DFT results

1. P21/c monoclinic ZrO2 with 6.25% La and 6.25% Y cation-site substitution and 3.12% compensating O-site vacancies, stress-free, Zr28La2Y2O62 SQS supercell, one configuration: r2SCAN+rVV10 density (ρ) 5.795 g/cm^3, ω_eff of the polar phonons 325 cm-1
2. Zr(NEtMe)4 adsorbed on amorphous Al2O3 with 7.2 OH per nm², coverage 0.45 per nm², intact: RPBE-D3//r2SCAN+rVV10 (remark: not checked against measurements; one small patch, and a learned potential made the glass; the surface is metastable, as it has a lower form; at best metastable, as a reacted form is lower in r2SCAN+rVV10; a bond of the surface opens) adsorption energy E_ads (negative = exothermic) -1.74 eV